Within r²SCAN + Landauer transport, the Σ83 (119)[1-10] symmetric tilt grain boundary in rock-salt ZrN (remark: this method missed its lab check on pure metals' clean boundaries; may not be converged) is found to have a resistance-area product of 1.68 fΩ m², a mean reflection coefficient for electrons of 64.2 % and a Landauer conductance per unit area of 0.3817 ×10¹⁵ S/m². Within PBEsol + Landauer transport, the Σ17 (334)[1-10] symmetric tilt grain boundary in CsCl-type NiAl (remark: the same calculation in r2SCAN missed its lab check on pure metals' clean boundaries) is found to have a resistance-area product of 0.579 fΩ m², a mean reflection coefficient for electrons of 38.4 % and a Landauer conductance per unit area of 0.6634 ×10¹⁵ S/m². the D513 Ni2Al3(11-20) / 7 atomic planes of Ta-terminated rock-salt TaN(111) / D513 Ni2Al3(11-20) junction (stacking listed from the bottom, 4:16:4 coincidence supercell, up to 2.1% strain, close-packed rows aligned) was studied in r²SCAN + Landauer transport (remark: this method missed its lab check on sharp joins of pure metals; an idealized interface), where its resistance-area product equals 3.60 fΩ m², its mean reflection coefficient for electrons equals 67.0 % and its Landauer conductance per unit area equals 0.1859 ×10¹⁵ S/m². Within PBEsol + Landauer transport, the fcc Cu(111) / 6.8 O atoms per nm² / hcp Ru(0001) junction (listed from the bottom up, matched at 13:12 surface cells, strained by up to 1.4%, each crystal's close-packed rows turned from the last one's by 16°) (remark: the same calculation in r2SCAN missed its lab check on sharp joins of pure metals; an idealized interface; a lower structure may exist) is found to have a resistance-area product of 1.30 fΩ m², a mean electron reflectance for upward incidence from the lower Cu of 55.9 %, a 1 − T̄ for electrons incident from the upper Ru (T̄ = mean transmission probability) of 71.5 % and a Landauer conductance per unit area of 0.4894 ×10¹⁵ S/m². Within PBEsol + Landauer transport, the Σ51 (1 1 10)[1-10] symmetric tilt grain boundary in bcc Nb (remark: the same calculation in r2SCAN missed its lab check) is found to have a resistance-area product of 0.523 fΩ m², a mean reflection coefficient for electrons of 50.5 % and a Landauer conductance per unit area of 0.9658 ×10¹⁵ S/m². Within PBEsol + SOC + Landauer transport, the antiphase boundary on (0 1 1) with displacement vector 1/2[1 0 0] in fluorite PtAl2 (remark: the same calculation in r2SCAN missed its lab check on pure metals' clean boundaries) is found to have a resistance-area product of 0.919 fΩ m², a mean reflection coefficient for electrons of 44.0 % and a Landauer conductance per unit area of 0.4790 ×10¹⁵ S/m². Within r²SCAN + Landauer transport, the (11-21)[1-100] symmetric tilt grain boundary in hcp Zr (remark: this method missed its lab check) is found to have a resistance-area product of 1.86 fΩ m², a mean reflection coefficient for electrons of 47.9 % and a Landauer conductance per unit area of 0.2579 ×10¹⁵ S/m². Within r²SCAN + Landauer transport, the Σ13 (001) twist grain boundary in fcc Cu (remark: this method missed its lab check) is found to have a resistance-area product of 0.112 fΩ m², a mean reflection coefficient for electrons of 11.0 % and a Landauer conductance per unit area of 0.9841 ×10¹⁵ S/m².